Computed values

PBE gives VW3CN3 [P3m1] a density of states within about 0.2 eV of the Fermi level of 0.451 states/eV per atom. PET-OMat-S (machine-learned potential) predicts that CaF2-type platinum dialuminide has a longitudinal speed of sound in a polycrystal of 4.506 km/s, a transverse speed of sound in a polycrystal of 1.599 km/s and an elastic Debye temperature of 207.9 K. GLLB-SC gives YInGa4Al2N8 [Pm] (+2.4% uniaxial strain along [100], other dimensions held) a hole mass (harmonic mean over directions) of 0.923 m_e. PBEsol predicts that TiIr₃O₈ [C2/m, No. 12] (at 10 GPa) has a longest distance from Ir to its first shell of neighbours of 1.991 Å and a change in volume of -3.348 %.